According to r2SCAN, TiO2-II (Pbcn) has a hole Fröhlich coupling constant of 2.4 and a dimensionless Fröhlich coupling strength for conduction electrons of 2.5. According to r2SCAN, AgZn2AlTe4 (#121) has a hole Fröhlich coupling constant of 0.44 and a dimensionless Fröhlich coupling strength for conduction electrons of 0.24.